{"compound": "shorted FeCAP made of (001)-oriented Pca21 Hf0.5Zr0.5O2 and W(110) electrodes", "system": "8 cation planes thick, ordered alloy, bcc W strained to fit the film, abrupt single-domain model, polarization counted from cubic fluorite, with Mg in place of all the outermost cations and 1 O removed for each outermost cation at its top interface", "method": "PBEsol on r²SCAN+rVV10 geometries", "remark": "not checked against measurements; such voltages were far off in lab checks, mostly with the wrong sign", "built-in voltage (top electron barrier minus bottom, at zero displacement field) [V]": 0.72}